Computed values

r2SCAN+rVV10 predicts that a surface Ge atom (bonded to 3 Ge, and to Cl of the adsorbate; 0.5 Å below the adsorbate-free surface's top heavy atom) beside reacted SiCl4 (split into Cl3Si (on Ge) and Cl (on Ge)) on pristine p(2×2)-reconstructed Ge(100) with buckled dimers (coverage 0.78 per nm²) (remark: other products may be lower) has a shortest Ge-Ge bond distance of 2.46 Å, a length of the longest germanium–germanium bond of 2.51 Å and a substrate–adsorbate bond distance d(Ge–Cl) of 2.19 Å.